Task: estimate the PBEsol result for Si: silicon with 1 B added and 2 Si removed, structure 834f14.
Answer: relative energy (starting structure = 0) -2.87 eV